Calculated properties

Crystal; System; Theory; Remark; Result
bare Pt(111); "reaction Ru(cymene)(chd) → C16H21Ru* + H* (by C-H scission; Ru(cymene)(chd) = (1,3-cyclohexadiene)(p-cymene)ruthenium), 1.07 nm² cell"; optB88-vdW//r2SCAN+rVV10; "r2SCAN+rVV10 missed its lab check on barriers; a higher saddle may lie on the way; crowded by its periodic images; its electronic state is in doubt"; E_TS relative to the separated reactants -1.74 eV
OH-terminated amorphous Al2O3 (7.2 OH nm⁻²); "reaction O-H* + ZnEt2 → O-ZnEt* + C2H6 (ZnEt2 = diethylzinc) at a full inhibitor layer of (dimethylamino)trimethylsilane (bound by SiMe3(NMe2) + H* → SiC3H9* + C2H7N; 2.7 per nm²), less one molecule per cell,, 1.11 nm² cell"; optB88-vdW//r2SCAN+rVV10; "not checked against measurements; one patch of a glass that a learned potential made; the slab has a lower form"; "E_TS relative to the separated reactants -0.83 eV; barrier height measured from the adsorbed state 0.45 eV; TS energy on the inhibited surface relative to that on the uninhibited surface, each at its best site -0.20 eV; energy of the adsorbed products relative to the separated reactants -2.69 eV; reaction energy from the separated reactants to the separated products -2.14 eV"